First-principles data

monoclinic P21/c Hf0.5Zr0.5O2 with 6.25% cation-site Ba doping and 3.12% of O sites vacant for charge compensation, coherent with the (001) plane of the polar phase at +2% biaxial strain, in its own most stable orientation, one SQS supercell (Hf15Zr15Ba2O62) | r²SCAN+rVV10 | Bader charge of Ba (average): 1.54 e | Bader charge of Hf (average): 2.71 e | Bader charge of Zr (average): 2.67 e | Bader charge of O (average): -1.35 e
gaseous GeH2(tBu), name: (tert-butyl)dihydridogermanium | ωB97M-V//ωB97X-D3(BJ) | Ge 4p character of the orbital vacated on vertical ionization: 73 % | C 2p character of the orbital vacated on vertical ionization: 8 % | Ge 4s character of the orbital vacated on vertical ionization: 8 % | H 1s character of the orbital vacated on vertical ionization: 8 % | rms radius of the orbital vacated by ionization without geometry relaxation: 1.8 Å